First-principles data

Crystal & Symmetry & Method & Specific heat at constant volume at 298 K [kJ/(kg K)] \\
\hline
TiNa$_{2}$O$_{3}$ & C2/c & r2SCAN & 0.825 \\